Computed values

1. MgGaO(BO3) (Pnma): r2SCAN with the gap of HSE06, with independent particles imaginary refractive index k of the film at 193 nm 0.04, n$_{film}$(193 nm) 1.99
2. PaSc3Os4 (Im-3m), spin-orbit: if heavy: derived from Eliashberg theory (on r2SCAN's linear response, with PBEsol's spin-orbit correction) clean-limit depairing current density 0.00 MA/cm²
3. Co2HfAl (Fm-3m): DFT (r2SCAN) calculated density 9.80 g/cc, formation energy ΔE$_{cp}$ relative to the most competing phases -79 meV atom⁻¹, cohesive energy (E$_{coh}$) 5.41 eV atom⁻¹, DOS at E$_F$ 0.23 per eV per atom
4. dolomite-type CaSn(BO$_3$)$_2$, temperature: 300, mass of: Sn, mass: 91.2: Boltzmann equation in the hybrid HSE06, with Sn's mass set to 91.2 HSE06 Boltzmann-transport mean phonon thermal conductivity at 300 K with mass substitution on one element 11.31 W/mK, lattice thermal conductivity along the most conductive direction at 300 K from the Boltzmann transport equation (HSE06, atomic mass of one element changed) 13.19 W/mK, lowest directional κ$_L$ at 300 K from the HSE06 phonon Boltzmann transport equation with one element's mass modified 7.56 W/mK, κ$_{ph}$ along the most conductive direction divided by κ$_{ph}$ along the least conductive at 300 K (Peierls–Boltzmann equation, HSE06, one element's mass artificially changed) 1.75, mean lattice thermal conductivity κ$_l$ at 300 K from HSE06 Boltzmann transport, with all elements monoisotopic and one assigned a different mass 11.60 W/mK, average fractional linewidth Γ/ω at T = 300 K from the HSE06 phonon BTE with a fictitious mass for one atomic species 1.19 %
5. monoclinic CaMo$_5$O$_8$ (calcium molybdenum oxide) (P2$_1$/c, monoclinic): DFT (r2SCAN) B$_0$ 182 GPa
6. Mg3In2Se6 (R3): AMSET without the carriers' screening of phonons (r2SCAN's bands fitted to HSE06's, with spin-orbit coupling) μ$_n$ at 600 K from AMSET 54 cm²/(V s), (S²σ)_max (n-type, T = 600 K, AMSET) 3.1 μW/(cm K²), AMSET-predicted Seebeck coefficient α at 600 K for 10¹⁹ cm⁻³ electron doping -198 μV/K, peak dimensionless figure of merit for electron carriers at 600 K with an assumed phonon thermal conductivity κ$_{ph}$ 0.16, electron mobility μ$_e$ at 600 K along the second-highest-mobility axis (AMSET) 58 cm²/(V s), electron POP scattering rate at 600 K (undoped crystal) 140.2 per ps
7. BaAg2SiS4 (I-42m): r2SCAN+rVV10 calculated density 4.68 g/cc, formation energy ΔE$_{cp}$ relative to the most competing phases -25 meV atom⁻¹, cohesive energy (E$_{coh}$) 4.28 eV atom⁻¹
8. tetragonal LaIrGeO (P4/nmm, tetragonal): DFT (r2SCAN) cell volume per atom 18.5 Å³ per atom
9. cubic PtInGe (platinum indium germanide) (F-43m, cubic): DFT (r2SCAN) hyperbolic bandwidth 0.00 eV, chroma C* 3, perceptual lightness L* 76.7, a* (+ red, − green) 3, b* value -1, minimum ħω_p over polarizations 6.53 eV
10. monoclinic Zr$_4$AsTe$_5$ (C2/m, monoclinic): DFT (r2SCAN) calculated density 6.45 g/cc, formation energy ΔE$_{cp}$ relative to the most competing phases 27 meV atom⁻¹, cohesive energy (E$_{coh}$) 4.80 eV atom⁻¹, DOS at E$_F$ 0.36 per eV per atom
11. monoclinic Gd$_2$MgPtO$_6$ (gadolinium magnesium platinum oxide) (P2$_1$/c, monoclinic): hybrid DFT (HSE06) calculated minimum direct band gap 3.91 eV
12. schafarzikite-type NiSb$_2$O$_4$: r2SCAN+U frequency of the highest optical mode at q = 0 neglecting LO–TO splitting 740 cm⁻¹
13. monoclinic Cs$_3$Nd(PO$_4$)$_2$(100) slab (P2$_1$/m, monoclinic): DFT (r2SCAN) surface energy 0.29 J/m²
14. cubic Cu$_2$ZnSi (copper zinc silicide) (Fm-3m, cubic): DFT (r2SCAN) magnetic moment 0.00 Bohr magnetons per atom
15. triclinic Li$_5$Ni$_2$(PO$_4$)$_3$ (P-1, triclinic): r2SCAN+U formation enthalpy -2.35 eV atom⁻¹
16. triclinic Ag$_2$CdZn$_3$Ga$_2$S$_8$ (P1, triclinic): hybrid DFT (HSE06) κ$_{lat}$ (a axis, 300 K, HSE06 BTE) 4.06 W/mK, κ$_{ph}$,b (300 K, HSE06 BTE) 3.73 W/mK, κ$_L$,c (300 K, BTE, HSE06) 3.92 W/mK, thermal-conductivity-weighted median phonon mean free path at 300 K from HSE06 BTE calculations 185.6 nm, direction-averaged LTC in the isotopically pure limit at 300 K (phonon BTE at the HSE06 level) 3.93 W/mK, four-phonon scattering rate normalized to the total rate for heat-carrying phonons at 300 K (BTE at the HSE06 level) 20.1 %